Computed values

We ran DFT-PBE on cubic Th$_{3}$Ni$_{3}$Bi$_{4}$ intermetallic [I-43d] (nonmagnetic calculation) and found that its crystal density is 11.92 g/cm^3 and its cohesive energy is 4.98 eV atom⁻¹. We ran PBEsol+U+V (U and V by linear response) on trigonal lithium calcium iron fluoride LiCaFeF$_{6}$ [P312] and found that its energy gap at the PBEsol+U+V level is 4.26 eV. We ran DFT (r2SCAN) on rhombohedral Pd$_{2}$HgSn$_{3}$ intermetallic [R3m] and found that its enthalpy of formation is -0.30 eV atom⁻¹. We ran DFT (r2SCAN) on hexagonal HfRe$_{2}$ intermetallic [P6$_{3}$/mmc] and found that its crystal density is 17.83 g/cm^3, its decomposition energy (negative if stable) is -127 meV atom⁻¹, its cohesive energy is 7.59 eV atom⁻¹ and its D(E$_{F}$) is 0.67 per eV per atom. When orthorhombic cobalt metagermanate (CoGeO$_{3}$) [Fdd2] is calculated with r2SCAN+U, the calculated minimum vertical gap between the valence and conduction bands is 2.78 eV. When rhombohedral radium lanthanum protactinium oxide Ra$_{2}$LaPaO$_{6}$ [R-3] is calculated with DFT (r2SCAN), the enthalpy of formation is -3.51 eV atom⁻¹. Experimentally, LiAlH4 (P21/c) has a density of 0.92 g/cm³ and a cohesive energy of 1472.7 kJ/mol (standard enthalpy of atomisation at 298 K). We ran DFT (r2SCAN) on LiAlH4 [Cc] and found that its crystal density is 0.67 g/cm^3, its decomposition energy (negative if stable) is 43 meV atom⁻¹ and its cohesive energy is 2.59 eV atom⁻¹. When tetragonal lutetium ruthenium germanide LuRu$_{2}$Ge$_{2}$ [I4/mmm] is calculated with DFT (r2SCAN), the volume per atom is 17.2 Å^3/atom. When tetragonal silver gold fluoride AgAuF$_{6}$ [P4$_{2}$/mcm] is calculated with hybrid DFT (HSE06), the calculated minimum vertical gap between the valence and conduction bands is 1.54 eV and the bandgap calculated with spin–orbit coupling (SOC) is 1.55 eV. We ran a study of an altermagnet's splitting in HSE06 (with r2SCAN+U's k-mesh correction) on beta-NaFeO2-type lithium iron(III) oxide (remark: from a coarse k-mesh) and found that its HSE06 mean altermagnetic band splitting is 0.022 eV. We ran optB86b-vdW on hexagonal barium palladium sulfide BaPdS$_{3}$ [P6$_{3}$/mmc] and found that its calculated energy gap is 0.00 eV. When tetragonal PdCuAuZn intermetallic [P4/nmm] is calculated with DFT (r2SCAN), the enthalpy of formation is -0.29 eV atom⁻¹. When Sc2TiFeRh4B2 [P4/mbm] is calculated with DFT (r2SCAN) (remark: the magnetic order is undecided), the net magnetization is 0.03 μ_B/atom. When orthorhombic LuZrSn intermetallic [Pnma] is calculated with DFT (r2SCAN), the volume per atom is 25.3 Å^3/atom. We ran DFT-PBE on hexagonal rhenium boride Re$_{2}$B$_{3}$ [P6$_{3}$/mmc] and found that its volume per atom is 9.8 Å^3/atom. We ran r2SCAN+rVV10 on hexagonal cesium iron chromium fluoride Cs$_{2}$FeCrF$_{8}$ [P-62m] and found that its volume per atom is 16.9 Å^3/atom. Experimentally, Cd3As2 (I41/acd) has a Young's modulus of 49 GPa (polycrystal, ultrasonic wave velocities). We ran r2SCAN+rVV10 on cubic cadmium arsenide (Cd$_{3}$As$_{2}$) [Pn-3m] and found that its shear modulus is 18 GPa and its Young modulus is 48 GPa. We ran HSEsol on rhombohedral cesium sodium bismuth fluoride CsNaBiF$_{7}$ [R3m] and found that its calculated energy gap is 4.58 eV. We ran DFT (r2SCAN) on monoclinic yttrium hafnium tungsten oxide Y$_{2}$HfWO$_{8}$ [C2] and found that its crystal density is 7.48 g/cm^3, its decomposition energy (negative if stable) is 29 meV atom⁻¹ and its cohesive energy is 7.19 eV atom⁻¹. We ran DFT (r2SCAN) on tetragonal SrMgSbF [P4/nmm] and found that its ε$_{∞}$ (r2SCAN) is 6.36. When hexagonal Zr$_{2}$AsTe [P6$_{3}$/mmc] is calculated with DFT (r2SCAN), the volume per atom is 22.7 Å^3/atom. We ran DFT (r2SCAN) on orthorhombic Co$_{4}$NiRh intermetallic [Amm2] and found that its maximum magnetic moment on an individual atom is 2.00 μ_B, its saturation magnetization is 1.52 T, its absolute value of the spin polarization at E$_{F}$ is 70 % and its magnetic energy difference ΔE = E$_{other}$ − E$_{FM}$ (lowest-energy other order) is 139 meV per magnetic atom. When Cs2Pt3S4 [P63/mmc] is calculated with r2SCAN+rVV10, the enthalpy of formation is -0.86 eV atom⁻¹. We ran r2SCAN+rVV10 on monoclinic potassium tin sulfide K$_{2}$Sn$_{2}$S$_{5}$ [C2/c] and found that its calculated minimum vertical gap between the valence and conduction bands is 2.13 eV.